Calculated properties

[DFT-r2SCAN] Ag7Zn3 (C2/m), -1% biaxial strain in the (001) plane: lattice parameter a = 9.455 angstrom, lattice constant b = 2.854 angstrom, c = 12.23 angstrom, crystallographic density D_x = 9.741 g/cm^3, average nearest-neighbor distance = 2.760 angstrom, min. Ag–1NN distance = 2.711 angstrom
[DFT-HSE06] indium(III) iodide, 2D sheet: valence band maximum below the vacuum level = 7.07 eV
[DFT-HSE06] CsRbK2Cl4 (P2/m): calculated direct gap E_g,dir = 6.197 eV, median optical excitation energy = 11.98 eV
[PET-OMat-S (machine-learned potential)] MnNi7 (P-6m2): Hill shear modulus = 79.52 GPa, Young's modulus (Voigt–Reuss–Hill average) = 207.7 GPa, elastic stiffness coefficient c11 = 304.7 GPa, elastic stiffness coefficient c12 = 134.4 GPa, elastic stiffness coefficient c13 = 99.72 GPa, elastic stiffness coefficient c33 = 328.3 GPa
[DFT-r2SCAN] RuGe₂ (#123), at the lattice parameters of RuSi₂: mean density of states in a window of roughly ±0.2 eV centred on E_F = 0.296 states/eV per atom, Hill shear modulus = 91.98 GPa, Young's modulus (Voigt–Reuss–Hill average) = 246.5 GPa, elastic stiffness coefficient c11 = 419.3 GPa, elastic stiffness coefficient c12 = 131.5 GPa, elastic stiffness coefficient c13 = 176.1 GPa
[DFT-HSE06] CaBiSe₂Br (#12), +0.75% isotropic strain within the (001) plane: calculated E_gap = 2.25 eV
[DFT-PBEsol] Ca2TaO3 (Immm), at 4 GPa: mean density of states in a window of roughly ±0.2 eV centred on E_F = 0.371 states/eV per atom
[MACE-MPA-0 (machine-learned potential)] BaIrPtO₆ (#149): lowest q = 0 optical phonon frequency ν_opt (minus sign if imaginary) = 83.71 cm⁻¹